Computed values

DFT-PBEsol predicts that V_{Ni} in Ni [Fm3̄m] has a total magnetization change on defect formation of -0.6 Bohr magnetons.